Simulation summary

Within AFQMC, monoclinic CsH₂As [C2] is found to have a cohesive energy of 2.431 eV/atom.
CsRbGeBrCl3 [Imm2] was studied in DFT-PBEsol, where its volume equals 33.4 Å³/atom.
tetragonal Au₃ZnGa₂ [P4/mmm] was studied in MACE-MPA-0 (machine-learned potential) (remark: without LO-TO splitting), where its highest zone-center phonon frequency equals 145 cm-1.
Cu3Au-type Pt₃In ([001] axis strained by +3.6%, remaining dimensions unchanged) was studied in PET-OMat-S (machine-learned potential) (remark: without LO-TO splitting), where its highest zone-center phonon frequency equals 160 cm-1.
BiMoN3 [Pmc21] (on the lattice of YMoN3) was studied in r2SCANh, where its calculated band gap equals 1.40 eV.
rhombohedral LaIrH₆ [R-3m] (+2.4% biaxial (11-20) strain at constant perpendicular cell length) was studied in DFT-PBEsol, where its lowest optical phonon at the zone centre (negative if imaginary) equals 58.68 cm⁻¹, its mean electronic relative permittivity equals 7.120 and its long-wavelength refractive index (mean over directions) equals 2.668.
NaSbSSe [R3m] was studied in PET-OMAD-S (machine-learned potential), where its volume equals 24.3 Å³/atom.
rhombohedral Mg₄ZnSe₅ [R3m] was studied in hybrid DFT (HSE06), where its volume equals 25.7 Å³/atom.
Within DFT (r2SCAN), orthorhombic YTiNO₂ [I2₁2₁2₁] is found to have a hole mass (harmonic mean over directions) of 0.901 m_e.
Within revPBE0, rhombohedral Pb₄Mg₃Se₂Te₅ [R3m] is found to have a calculated band gap of 1.79 eV.
Within BLYP, orthorhombic Sc₃Se₂S [Immm] (-1% uniaxial strain parallel to [001]) is found to have a density of states within about 0.2 eV of the Fermi level of 0.561 states/eV per atom.
Within DFT (LDA), orthorhombic Sr₂Au₂ZnSi₅ [Amm2] is found to have a volume of 18.9 Å³/atom.
orthorhombic RhPt₂Zn [Cmmm] was studied in HSEsol, where its transverse speed of sound in a polycrystal equals 2.634 km/s and its elastic Debye temperature equals 364.4 K.
monoclinic W₂SeS₂Te [Cm] (+0.5% uniaxial strain parallel to [001]) was studied in r2SCAN+rVV10, where its energy relative to the unstrained cell equals 0.305 meV/atom and its uniaxial stress, positive in tension equals 0.957 GPa.
rhombohedral LaBiRuAlO₆ [R3] was studied in DFT-PBEsol, where its density of states within about 0.2 eV of the Fermi level equals 0.445 states/eV per atom, its spin polarisation near the Fermi level equals -84.29 % and its largest spin moment on one atom equals 0.609 μB.
Within N12, monoclinic Sn₃Pb₃S₂Se₄ [C2] (+1% biaxial strain parallel to (010)) is found to have a lowest optical phonon at the zone centre (negative if imaginary) of -43.08 cm⁻¹.